r2SCAN predicts that a (1 1 0)-oriented MnAl₃ surface [I4/mmm] has an E_surf of 1.18 J m⁻².
r2SCAN predicts that a (0 0 1)-oriented MnFe surface [Pmma] has an E_surf of 1.70 J m⁻².
PBEsol predicts that a (1 0 -1)-oriented NiRhSb₆ surface [C2/m] (treated as non-magnetic) has an E_surf of 0.72 J m⁻².
r2SCAN gives a (0 1 3)-oriented Mn₃Fe₉Rh surface [P1] an E_surf of 2.25 J m⁻².